Computed values

| Crystal | Case | Theory | Remark | Result |
|---|---|---|---|---|
| α-Al2O3 (surface orientation (0001), no adsorbates) | ordered monolayer of the phosphonic acid C11H23O3P (R-PO(OH)2 → RPO3H* + H*, R = undec-10-enyl, H* on a surface anion), areal density 2.56 nm⁻², 1-molecule supercell | r2SCAN+rVV10 on rev-vdW-DF2 geometries | this kind of calculation missed its lab check; such changes were mostly too negative; protons moved, so the layer isn't quite the equation's product; includes a rearrangement of the surface | surface-dipole contribution to the work function change on coating (vacuum-level step, no band bending) -0.20 eV |
| unmodified copper (111) | ordered monolayer of the carboxylic acid C12H24O2 (R-COOH → RCOO* + ½ H2, R = undecyl), areal density 3.64 nm⁻², 1-molecule supercell | BEEF-vdW on rev-vdW-DF2 geometries | this kind of calculation missed its lab check; such changes were mostly too negative | work function difference (coated minus uncoated) -0.71 eV |
| unmodified ruthenium (0001) | ordered monolayer of the carboxylic acid C13H23F3O2 (R-COOH → RCOO* + ½ H2, R = 12,12,12-trifluorododecyl), areal density 4.54 nm⁻², 2-molecule supercell | rev-vdW-DF2 | this kind of calculation missed its lab check; such changes were mostly too negative | work function difference (coated minus uncoated) 0.36 eV |
| clean Cu2O(111) | ordered monolayer of the sulfonic acid C10H5F17O3S (R-SO3H → RSO3* + H*, R = 1H,1H,2H,2H-perfluorodecyl, H* on a surface anion), areal density 1.61 nm⁻², 1-molecule supercell | optB88-vdW on rev-vdW-DF2 geometries | this kind of calculation missed its lab check; such changes were mostly too negative; a non-stoichiometric surface may be more stable; includes a rearrangement of the surface | surface-dipole contribution to the work function change on coating (vacuum-level step, no band bending) 0.20 eV |
| unmodified cobalt (0001) | ordered monolayer of the carboxylic acid C12H24O2 (R-COOH → RCOO* + ½ H2, R = undecyl), areal density 4.76 nm⁻², 1-molecule supercell | r2SCAN+rVV10 on rev-vdW-DF2 geometries | this kind of calculation missed its lab check; such changes were mostly too negative | work function difference (coated minus uncoated) -1.54 eV |
| (001) face of bare monoclinic WO3 | ordered monolayer of the alcohol C10H5F17O (R-OH → RO* + H*, R = 1H,1H,2H,2H-perfluorodecyl, H* on a surface anion), areal density 1.84 nm⁻², 1-molecule supercell | rev-vdW-DF2 | this kind of calculation missed its lab check; such changes were mostly too negative; protons moved, so the layer isn't quite the equation's product | surface-dipole contribution to the work function change on coating (vacuum-level step, no band bending) -0.43 eV |
| unmodified molybdenum (110) | ordered monolayer of the alkyne C14H26 (R-C≡CH → RCC* + ½ H2, R = dodecyl), areal density 4.09 nm⁻², 2-molecule supercell | rev-vdW-DF2 | this kind of calculation missed its lab check; such changes were mostly too negative | work function difference (coated minus uncoated) -0.86 eV |
| clean TiO2 anatase (101) | ordered monolayer of the phosphonic acid C10H6F17O3P (R-PO(OH)2 → RPO3H* + H*, R = 1H,1H,2H,2H-perfluorodecyl, H* on a surface anion), areal density 2.58 nm⁻², 1-molecule supercell | BEEF-vdW on rev-vdW-DF2 geometries | this kind of calculation missed its lab check; such changes were mostly too negative | surface-dipole contribution to the work function change on coating (vacuum-level step, no band bending) 0.08 eV |